Computed values

According to ωB97M-V/C-PCM//B3LYP-D4, the oxidative attack of peracetic acid on the Ge–Si bond of GeH3–SiH3 (a cluster mimicking SiGe) in aqueous medium (single-step oxidation in 1 M etchant, 3 extra water molecules treated explicitly) (remark: this method missed its lab check; ωB97M-V's barriers for Ge and SiGe are far above those from measured etch rates) has an overall free-energy barrier ΔG‡ (25 °C, largest climb from the reactants or any earlier minimum) of 129.2 kJ mol⁻¹ and a log10 of the reaction rate per bond in 1/s from the Eyring equation at 25 °C with 1 M etchant of -9.8.

According to CCSD(T)//PBE0-D3(BJ), the gas-phase reaction GeCl3(hfac) → GeCl3 + hfac (hfac: hexafluoroacetylacetonato) (remark: not checked against measurements) has a bond-breaking enthalpy at 298 K of 299.7 kJ mol⁻¹.